layered hexagonal (held flat) ZnO with Ca on 33.3% of the cation sites, stress-free, one quasi-random Zn32Ca16O48 cell
functional: DFT-LDA
remark: not checked against measurements
cell length a: 3.535 Å
cell length c: 4.530 Å

clean GaN(11$\bar{2}$0) surface, reaction In(CH3)3(g) → In(CH3)2* + CH3* (dissociative adsorption; In(CH3)2 goes to the N atom and CH3 to the Ga atom) at two bonded surface atoms (bare Ga and bare N), in-plane supercell area 1.14 nm²
functional: RPBE//r2SCAN+rVV10
remark: r2SCAN+rVV10 missed its lab check on barriers; a lower path may exist
E$_a$ from the adsorbed state: 0.34 eV
ΔE$_{TS}$ with reactants at infinite separation as reference: -0.02 eV
barrier for the reverse reaction: 0.67 eV

Ir–ring bond cleavage in Ir(cyclo[CCHCHCHCH])(CH$_2$CHCHCH$_2$)* on Ir(211) to give adsorbed Ir(CH$_2$CHCHCH$_2$) and adsorbed cyclo[CCHCHCHCH]
functional: r2SCAN+rVV10//rev-vdW-DF2
remark: the same calculation in rev-vdW-DF2 missed its lab check
activation barrier relative to the adsorbed reactant: 1.59 eV

reaction MoO2(acac)2* + O* → MoO2(acac)* + CH3C(O)2CHC(CH3)O* on Mo(321), acac: acetylacetonate
functional: harmonic transition-state theory on optB88-vdW//rev-vdW-DF2
remark: the same calculation in rev-vdW-DF2 missed its lab check on barriers; the barrier may be far too high, as the path may not begin at the reactant's lowest pose; only an estimate, as no saddle converged
log₁₀(k$_1$/s⁻¹), forward step, per site with θ = 1 for each adsorbed reactant, T = 200 °C: -9.8
log₁₀(k$_1$/s⁻¹), forward step, per site with θ = 1 for each adsorbed reactant, T = 300 °C: -6.0
log₁₀(k$_1$/s⁻¹), forward step, per site with θ = 1 for each adsorbed reactant, T = 400 °C: -3.2
log10 of the reverse rate coefficient in s⁻¹ per surface site at 300 °C, for unit coverages of the reacting species: -12.4